Calculated properties

Compound & Space group & Theory & Energy relative to the C2/m phase [meV atom⁻¹] \\
\hline
PdNi & #166 & PET-OMat-S (machine-learned potential) & 33.29 \\